Q: What does r2SCAN+rVV10//rev-vdW-DF2 give for the loss of one H atom from adsorbed C2H4 to the N/Ti-terminated TiN(100) surface, leaving CH2CH* and H* (remark: not checked against measurements)?
A: The reaction energy (each species adsorbed separately) is 0.80 eV.

Task: estimate the r²SCAN result for amorphous indium-gallium-zinc oxide with a cation ratio of In:Ga:Zn = 1:3:2 (remark: a learned potential made the glass).
Answer: share of linked metal-oxygen polyhedra that share a corner 86 %, share of linked metal-oxygen polyhedra that share an edge 14 % and share of linked metal-oxygen polyhedra that share a face 0 %

Q: What does r2SCAN+rVV10 give for one He atom in silicon oxycarbide (amorphous, 9 at% C, 0 at% H, model formula Si42C10O64) (at one cell's bottleneck, in a ring of 6 Si, 1 C and 5 O atoms, centred 1.78 Å from the nearest atom of the undisturbed glass, closest contact He to O 2.16 Å, at the transition state) (remark: the glass is a bond-switching model)?
A: The Bader charge of He is -0.02 e, the largest displacement of an atom of the glass is 0.39 Å and the strain energy of the glass is 0.21 eV.

Task: estimate the r2SCAN+rVV10 result for the reaction Ti(NMe2)4 → C8H23N4Ti* + H* (by C-H scission; Ti(NMe2)4 = tetrakis(dimethylamido)titanium) at a full inhibitor layer of aniline (bound by aniline → C6H6N* + ½ H2; 1.9 per nm²) on pristine Ru(0001) (1.57 nm² cell).
Answer: Bader charge of the reacting Ru atom at the transition state 0.05 e, Bader charge of the reacting C atom at the transition state 0.29 e and Bader charge of the reacting H atom at the transition state -0.07 e

Task: estimate the PBE0-D3(BJ)/SMD//B3LYP-D4 result for the aqueous cleavage of the Si-O bond of Si(OSiH3)2(SiH3)-OSiH3 (a cluster model of silicon's native oxide) by acid hydrolysis with H3O⁺ (3 further explicit waters, etchant at 1 mol/L, associative path) (remark: this method missed its lab check; in ωB97M-V/SMD it lies below a neighboring minimum, so is no barrier from that side; probably too high, as the hydronium must stay beside the bond).
Answer: Gibbs energy of the first transition state relative to the separated reactants (Si-O forms and H transfer, 25 °C) 91.9 kJ/mol

Q: What does rev-vdW-DF2 with HSE06 band edges give for fluorine at an interstitial site in zinc-blende indium(III) arsenide (with the pure elements as reservoirs) (remark: a lower state may be missing; not checked against measurements)?
A: The formation energy with Fermi level in mid gap is -2.30 eV and the most stable charge with Fermi level in mid gap is -1 e.

Task: estimate the scalar-relativistic MP2 result for a pair of neutral B and Os atoms in vacuum (lowest electronic state found, relative to the separate atoms) (remark: not checked against measurements; lacks spin-orbit coupling, which matters here).
Answer: interaction energy (1.3 Å apart) 2.894 eV, interaction energy (1.4 Å apart) -1.002 eV and interaction energy (1.5 Å apart) -3.243 eV

Q: What does HSE06 on r2SCAN geometries give for an In atom (neighbours O at 2.10, 2.11, 2.13, 2.15 and 2.22 Å; nearest metal In at 3.18 Å; 2.35 Å from the defect) at an O vacancy (charge +1; the missing O was bonded to 4 In; nearest metals In at 2.2 Å, In at 2.2 Å, In at 2.3 Å, In at 2.3 Å and In at 3.4 Å) in amorphous 10:1:1 indium-gallium-zinc oxide (remark: not checked against measurements; a learned potential made the glass; it may ionize in a larger cell; this method's Ga and In couplings were 30 to 70% too small in two measured radicals; the isotropic part lacks core polarization; this form is never the stable one in HSE06)?
A: The isotropic ¹¹⁵In hyperfine coupling is 268 MHz, the principal ¹¹⁵In hyperfine value (smallest in size) is 257 MHz, the principal ¹¹⁵In hyperfine value (middle in size) is 257 MHz and the principal ¹¹⁵In hyperfine value (largest in size) is 288 MHz.

Q: What does RPBE//rev-vdW-DF2 give for the reaction cyclo[CH(SiH2)CHCHCHCH]* → cyclo[CH(SiH)CHCHCHCH]* + H* on Si-terminated tetragonal MoSi2(112) (remark: not checked against measurements; the surface itself rearranges)?
A: The reaction energy (each species adsorbed separately) is -0.20 eV.

Task: estimate the HSE06 ΔSCF on r2SCAN+rVV10 geometries result for a Cl atom (in ClMoO2; bonded to Mo) of the adsorbed product of the step MoO2Cl2 → MoO2Cl* + Cl* on bare Si(100) p(2×2) surface with tilted dimers (coverage 0.85 per nm²) (remark: its lab check passed, but had no case like this; the product may have lower forms; less sure, as electrons probably drifted into a level that the hole pulls down).
Answer: core-level Cl 2p3/2 binding energy (from the vacuum level of the adsorbate-free surface, calibrated to one measured line) 203.96 eV

Q: What does ωB97M-V/SMD//B3LYP-D4 give for the transition state in the aqueous oxidation of the Si-Ge bond of SiH2(GeH3)-GeH3 (a cluster model of SiGe) by peracetic acid (3 further explicit waters, etchant at 1 mol/L, one-step oxidation; at this point: Si-O forms, Ge-O forms, Si-Ge breaks, O-O breaks and H transfer)?
A: The Si-Ge Wiberg bond order (bond to the leaving group) is 0.76, the intrinsic atomic orbital charge on the central Si is 0.53 e, the intrinsic atomic orbital charge on the leaving Ge is 0.19 e and the Si-O Wiberg bond order (forming bond) is 0.41.

Q: What does harmonic transition-state theory on rev-vdW-DF2 give for the surface reaction HCO* → CO* + H* on the Al-terminated γ-TiAl(110) surface (remark: this method missed its lab check on barriers)?
A: The log10 of the forward rate constant in s⁻¹ (200 °C) is 8.9, the log10 of the forward rate constant in s⁻¹ (300 °C) is 9.8, the log10 of the forward rate constant in s⁻¹ (400 °C) is 10.3 and the log10 of the backward rate constant in s⁻¹ (300 °C, per site at unit coverages) is 7.0.

Q: What does rev-vdW-DF2 with HSE06 band edges give for a beryllium substitutional on carbon in 3C-silicon carbide (with the pure elements as reservoirs) (remark: not checked against measurements)?
A: The formation energy with Fermi level in mid gap is 5.29 eV and the most stable charge with Fermi level in mid gap is 2 e.

Q: What does ωB97X-D3(BJ) give for the transition state of the gas-phase oxidative addition Mo(CH2CHCH2)Cp(CO) + SiH2Cl2 → Mo(CH2CHCH2)(SiH2Cl)CpCl(CO) (singlet path)?
A: The magnitude of the imaginary frequency is 121 cm-1, the C-Si distance (additional bond between the two reactants) is 2.66 Å, the C-Si Mayer bond order (additional bond between the two reactants) is 0.17 and the total Hirshfeld charge on the first reactant's atoms is 0.06 e.

Task: estimate the HSE06 result for a hydrogen–hydrogen defect pair (H_i–H_i) in ordered Hf0.5Zr0.5O2 (Pc) (polar orthorhombic phase, Hf and Zr in alternate (001) planes, charge -1, spin 1/2, about C1 symmetry, nucleus: Hf with 7 O at 2.06 to 2.24 Å, 6.36 Å from the atom with the most spin, mean of 2 alike) (remark: this charge is never the stable one).
Answer: net spin on the atom (in its Voronoi cell) 0.008 electrons and net d spin on the atom (in its PAW sphere) 0.006 electrons

Task: estimate the RPBE//r2SCAN+rVV10 result for the reaction Hf-O-H* + Ti(OMe)4 → Hf-O-Ti(OMe)3* + MeOH (next cycle's ligand exchange; following O-H* + HfCl4 → O-HfCl3* + HCl and then O-HfCl3* + H2O → O-HfCl2(OH)* + HCl and then O-HfCl2(OH)* + H2O → O-HfCl(OH)2* + HCl and then O-HfCl(OH)2* + H2O → O-Hf(OH)3* + HCl; the grafted Hf is bonded to one O and one OH of the surface) on α-cristobalite SiO2(101) with 4.9 Q3 silanols (single Si-OH) per nm² (1.63 nm² cell) (remark: not checked against measurements).
Answer: adsorption energy before reaction (negative if bound) -0.49 eV, reaction energy (from the separated reactants to the separated products) -0.13 eV, reaction energy (from the separated reactants to the adsorbed products, before desorption) -0.36 eV and desorption energy of the gaseous product 0.23 eV

Task: estimate the r2SCAN+rVV10//rev-vdW-DF2 result for CHC(O)CC(C)O* + O* → CC(O)CC(C)O* + OH* on Mo(321) (remark: the same calculation in rev-vdW-DF2 missed its lab check).
Answer: activation barrier from the separately adsorbed reactants 1.68 eV

Task: estimate the DD-r2SCAN result for a vacancy–oxygen defect pair (Va_Ge–O_i) in α-germanium (in its lowest form at each charge).
Answer: transition level above valence band (0/-1) 0.25 eV, pressure coefficient of the transition level's height above the valence band (0/-1) 14 meV/GPa and pressure coefficient of the transition level's depth below the conduction band (0/-1) 34 meV/GPa

Q: What does CCSD(T)//ωB97X-D3(BJ) give for gaseous GaMe2Br (name: bromodimethylgallium) (remark: not checked against measurements)?
A: The adiabatic ionization energy is 9.38 eV, the adiabatic electron affinity is 0.53 eV and the anion vertical detachment energy is 1.56 eV.

Q: What does HSE06-D3(BJ)//r2SCAN+rVV10 give for the reaction AlMe3 → AlMe2* + Me* (dissociative adsorption) on bare α-Al2O3(0001) (1.37 nm² cell)?
A: The calculated gap of the thin slab with its surface states (before the step) is 6.16 eV, the highest occupied level of the slab (before the step, relative to vacuum) is -7.44 eV and the lowest unoccupied level of the slab (before the step, relative to vacuum) is -1.28 eV.

Q: What does transition-state theory on ωB97M(2)//PBE0-D3(BJ) give for the gas-phase reaction Zr(OiPr)4 + H2O → Zr(OH)(OiPr)3 + iPrOH (remark: not checked against measurements; the saddle lies below the separated products; a structure keeps a stray imaginary mode; the reactants first form a complex; the barrier from the reactants' complex may be much higher)?
A: The log10 of the rate per molecule in s⁻¹ under 100 Pa of the co-reactant (200 °C) is 1.0, the log10 of the rate per molecule in s⁻¹ under 100 Pa of the co-reactant (300 °C) is 0.9 and the log10 of the rate per molecule in s⁻¹ under 100 Pa of the co-reactant (400 °C) is 0.8.

Task: estimate the r2SCAN+rVV10//rev-vdW-DF2 result for SiI2CH3(ads) → SiICH3(ads) + I(ads) on Si-terminated NbSi2(10-12) (remark: not checked against measurements).
Answer: reaction energy (each species adsorbed separately) -0.67 eV

Q: What does r2SCAN with spin–orbit coupling + Boltzmann transport with a constant mean free path give for the Pt-Sn compound Pt2Sn3 (P6_3/mmc) (r2SCAN structure) (remark: the same calculation in r2SCAN missed its lab check; so anisotropic that a polycrystal's value can lie far from the mean)?
A: The apparent carrier density from the size of the mean Hall coefficient at 295 K is 6.44 ×10²² cm⁻³ and the Hall mobility at 295 K per nm of mean free path is 0.604 cm²/(V s).

Task: estimate the scalar-relativistic PBE0 result for a pair of neutral P and Ti atoms in vacuum (lowest electronic state found, head-on collision, by centre-of-mass energy) (remark: not checked against measurements).
Answer: distance of closest approach (at 1 eV) 1.642 Å, distance of closest approach (at 3 eV) 1.568 Å, distance of closest approach (at 10 eV) 1.404 Å, distance of closest approach (at 30 eV) 1.180 Å, distance of closest approach (at 100 eV) 0.926 Å and distance of closest approach (at 300 eV) 0.687 Å

Task: estimate the ωB97M-V/SMD//B3LYP-D4 with 12 explicit outer waters result for the C7H5O2 monoanion in an aqueous medium (singlet; ligand, in any protonation state: benzoate).
Answer: mean total intrinsic atomic orbital charge on the outer waters -0.30 e

Q: What does r2SCAN+rVV10 give for a (100) slab in vacuum with 8 cation layers cleaved from bulk rock-salt MgO (space group Fm-3m) (2×2 cell, with 1 × (3 O replaced by 2 N) on each face per 35 Å² cell) (remark: not checked against measurements)?
A: The effective coordination number in cation layer 1 (counted from the surface, mean of both faces) is 3.8, the effective coordination number in cation layer 2 (counted from the surface, mean of both faces) is 5.7, the effective coordination number in cation layer 3 (counted from the surface, mean of both faces) is 6.0 and the effective coordination number in cation layer 4 (counted from the surface, mean of both faces) is 6.0.

Q: What does transition-state theory on rev-vdW-DF2//r2SCAN+rVV10 (no better than guessing on published processes) give for the initial uptake of HfCl4 with no inhibitor on bare Cu(111) vs. hydroxylated m-ZrO2(-111), σ(μ-OH) = 4.5 nm⁻² (precursor at 10 Pa) (remark: this method missed its lab check on sticking probabilities; first steps on ideal surfaces, not a film's selectivity; the limits are for a further step that takes 1 s or no time; this approach missed its lab check on selectivity; uptake on ZrO2 may be too high)?
A: The lower limit of log10 of the uptake rate on Cu(111) over that on ZrO2 (150 °C) is -8.8, the lower limit of log10 of the uptake rate on Cu(111) over that on ZrO2 (250 °C) is -10.2, the lower limit of log10 of the uptake rate on Cu(111) over that on ZrO2 (350 °C) is -11.1, the upper limit of log10 of the uptake rate on Cu(111) over that on ZrO2 (150 °C) is 0.0, the upper limit of log10 of the uptake rate on Cu(111) over that on ZrO2 (250 °C) is 0.0 and the upper limit of log10 of the uptake rate on Cu(111) over that on ZrO2 (350 °C) is -0.1.

Task: estimate the rev-vdW-DF2 on r2SCAN+rVV10 geometries result for the reaction Si-O + H2O → Si-OH + H-O of one molecule with one Si-O bond in a-SiOₓ (x = 1.75, Si40O70 model) (at one 1.63 Å bond picked for a low transition state, with the attacked Si bonded to 4 O, and the leaving O to 2 Si at an angle of 137° to the bond) (remark: the same calculation in r2SCAN+rVV10 missed its lab check on reaction energies; the glass is a bond-switching model).
Answer: reaction energy (from the free gas and the empty glass, negative if favourable) -0.26 eV

Q: What does HSE06 give for polar orthorhombic (Pca21) ZrO2 with Sb on 12.5% of the cation sites and compensating vacancies on 3.12% of the O sites (stress-free, one quasi-random Zr28Sb4O62 cell, single domain, axis 1 the long one and 3 along the polarization as counted from fluorite) (remark: not checked against measurements; uncertain, as one strain is very soft; functionals disagree widely)?
A: The piezoelectric constant d33 is -12.9 pm/V.

Task: estimate the r2SCAN+rVV10 result for polar o-Hf0.5Zr0.5O2 with 3.12% of the cations replaced by Be and 1.56% of the O sites left vacant as compensation ((111) film at 0% biaxial strain, one quasi-random Zr16Hf15BeO63 cell).
Answer: effective coordination number of Be 3.0, mean bond length of Be 1.565 Å, effective coordination number of Hf 6.7, mean bond length of Hf 2.128 Å, effective coordination number of Zr 6.6 and mean bond length of Zr 2.142 Å

Q: What does r²SCAN give for an O atom (bonded to 3 Ga; 3.36 Å from the defect) at an O vacancy holding one H (charge +1; as H on metal; the missing O was bonded to 3 Ga; nearest metals Ga at 1.7 Å, Ga at 2.0 Å, Ga at 2.0 Å, Ga at 2.9 Å and Ga at 3.1 Å) in amorphous form of Ga2O3 (remark: such values missed their lab check; a learned potential made the glass)?
A: The quadrupole coupling C_Q of ¹⁷O is 5.69 MHz and the field-gradient asymmetry η is 0.87.

Task: estimate the PBE0-D3(BJ)/SMD//B3LYP-D4 with 12 explicit outer waters result for the reaction [In(C2H4NO2)(H2O)4]²⁺ + C2H4NO2⁻ ⇌ [In(C2H4NO2)2(H2O)2]⁺ + 2 H2O in aqueous solution (ligand, in any protonation state: glycinate) (remark: the same calculation in ωB97M-V/SMD missed its lab check; the method's mean absolute error on like measurements is 2.2 log units).
Answer: log10 of the binding constant at 25 °C 8.7